Calculated properties

With r2SCAN+rVV10, we obtain for polar Pca2₁ HfO<sub>2</sub> containing Al on 6.25% of cation sites together with compensating O-site vacancies on 1.56% of O sites ((001)-oriented film at -2% biaxial strain, single Hf<sub>30</sub>Al<sub>2</sub>O<sub>63</sub> special quasirandom structure) (remark: not checked against measurements) a cell parameter a of 5.118 angstrom, a lattice parameter b of 4.898 angstrom and a c-axis length of 5.094 angstrom.
Calculations on a-Ga<sub>2</sub>O<sub>3</sub>:H_i with r²SCAN (remark: a learned potential made the glass; not checked against measurements; the RPA puts such levels lower in energy) yield a standard deviation of the ε(+1/-1) transition level across defect sites of 0.18 eV, a site-to-site variation (standard deviation) of the +1/-1 level, after any energetically favorable hop at each charge of 0.17 eV and a standard deviation of ε(+1/-1) across sites (hydride only for q = -1) of 0.21 eV.
Calculations on substitutional N on the O site in amorphous In-Ga-O (In:Ga = 2:1) (O site with d(O–Ga) = 1.90 Å and d(O–In) = 2.14, 2.20, 2.43 Å in the defect-free cell) with HSE06 (remark: a learned potential made the glass; not checked against measurements, and a related check on crystals missed; the RPA puts such levels lower in energy; one site in one model) yield a (1+/1-) transition level below the conduction band of 0.58 eV.
Calculations on the gas-phase dissociative electron attachment e⁻ + LaHEt2 → LaEt2 + H⁻ with PBE0-D3(BJ)//ωB97X-D3(BJ) (remark: not checked against measurements) yield a thermodynamic energy threshold E<sub>thr</sub> at 0 K of 2.29 eV.